Calculated properties

At the transition-state theory on rev-vdW-DF2//r2SCAN+rVV10 (no better than guessing on published processes) level, the initial uptake of tetrakis(dimethylamido)hafnium after the inhibitor butylphosphonic acid (100 Pa; a full layer wherever it stays) on clean TiN(100) versus amorphous HfO2 with a surface OH density of 6.7 per nm² (precursor at 10 Pa) (remark: this method missed its lab check on sticking probabilities; first steps on ideal surfaces, not a film's selectivity; one patch of a glass that a learned potential made; this approach missed its lab check on selectivity; uptake on HfO2 is rough; uptake on TiN(100) may be too low) shows a decimal log of the ratio of uptake rates on TiN(100) and on HfO2 at 150 °C of -79.2, a decimal log of the ratio of uptake rates on TiN(100) and on HfO2 at 250 °C of -64.0 and a decimal log of the ratio of uptake rates on TiN(100) and on HfO2 at 350 °C of -53.7.